Computed values

* Yb4P2O (I4/mmm): MACE-MPA-0 (machine-learned potential) (remark: without LO-TO splitting) highest phonon wavenumber at q = 0 (without LO–TO splitting) 420 cm⁻¹